Computed values

Crystal, Space group, System, Theory, Remark, Result, experimental value
NaRbSe, #129, -, r²SCAN, -, electron effective mass m* 0.26 m0, -
ordered Hg0.2Cd0.8Se0.2Te0.8, #160, -, SevenNet-l3i5 (machine-learned potential), -, V/N 35.2 Å³ per atom, -
Al3Sc2La, #123, -, r²SCAN, -, calculated band-gap energy 0.00 eV, -
SnSiO4, Cmmm, at 10 GPa, evGW@r²SCAN, -, calculated lowest direct bandgap 5.967 eV, -
Te2P2Se, R-3m, -, PBEsol+D3, without LO-TO splitting, highest phonon wavenumber at q = 0 (without LO–TO splitting) 331 cm-1, -
MgTe, #216, "-3.6% uniaxial strain along [001], other dimensions held", DSH, -, calculated band-gap energy 3.82 eV, "unstrained MgTe (zincblende, F-43m): band gap = 3.4 eV (direct, low temperature)"
Mo3Ti2Ta, #123, -, r²SCAN, -, V/N 16.1 Å³ per atom, -
In5B2PSb6, #160, -, PET-OMat-S (machine-learned potential), without LO-TO splitting, highest phonon wavenumber at q = 0 (without LO–TO splitting) 652 cm-1, -
PtRuW2, #123, -, HSE06, doubtful: it includes the strain energy of another functional's geometry, ΔEf -0.19 eV atom⁻¹, -
Cr3Si-type PtV3, -, -, MACE-MPA-0 (machine-learned potential), without LO-TO splitting, highest phonon wavenumber at q = 0 (without LO–TO splitting) 231 cm-1, -
ordered Ga0.25Al0.75As0.25Sb0.75, #38, at 2 GPa, HSE06, -, calculated band-gap energy 0.59 eV, -
ordered Si0.5Ge2.5N4, #9, -, LDA, doubtful: it includes the strain energy of another functional's geometry, ΔE_mix vs. P31c Si3N4 and P31c Ge3N4 -2.081 meV atom⁻¹, -